Simulation summary

β-germanium nitride was studied in PBEsol, where its computed band gap equals 2.13 eV.
A 2D sheet of GeSe (germanium selenide) (uniaxial strain of +1.6% in the sheet plane, transverse to the shortest primitive vector, no Poisson relaxation) was studied in HSE06@PBE, where its computed band gap equals 2.89 eV.
Within PBE, Ba2PCl [R-3m, no. 166] ((10-10) biaxial strain, ε = +1.5%) is found to have a computed band gap of 1.14 eV.
As measured, unstrained AgO4I (I41/a) has an optical gap of 1.69 eV (powder, direct, UV-vis diffuse reflectance). AgO4I [I-42m] (+1% biaxial strain in the (001) plane, other dimensions held) was studied in HSE06, where its computed band gap equals 1.78 eV.
GeSnPSb [R3m] was studied in RPBE, where its computed band gap equals 0.00 eV.
A 2D sheet of TiS2 (titanium disulfide) was studied in PBE (remark: doubtful: the gap is so narrow that the bands may be crossed or inverted), where its computed band gap equals 0.04 eV.
Within HSE06@PBE, InGa3Al3As7 [Cm, no. 8] is found to have a computed band gap of 1.59 eV.
In experiments on unstrained SiC (8H, P63mc), the band gap is 2.86 eV (indirect, exciton gap). Within PBE, 8H-silicon carbide (under uniaxial strain of +1.5% in the [11-20] direction) is found to have a computed band gap of 1.64 eV.